DFT results

PBE predicts that a neutral H interstitial in graphite (C) (space group P63/mmc) (36-atom cell, from the pure elements) (remark: doubtful: it includes the strain energy of another functional's geometry) has a formation energy E_f of 1.53 eV.
PET-OMat-S (machine-learned potential) predicts that a neutral Pb-on-Se antisite in rock-salt PbSe (space group Fm-3m) (32-atom cell, Pb-rich) has a formation energy E_f of 1.46 eV.